Compound & Space group & Method & G$_{VRH}$ [GPa] & Young's modulus E in the Hill approximation [GPa] & C$_{11}$ [GPa] & C$_{12}$ [GPa] & C$_{13}$ [GPa] & C$_{33}$ [GPa] \\
\hline
tetragonal HfRuPdSi$_2$ (hafnium ruthenium palladium silicide) & #119 & PET-OMAD-S (machine-learned potential) & 92.21 & 237.7 & 274.3 & 156.3 & 121.9 & 341.7 \\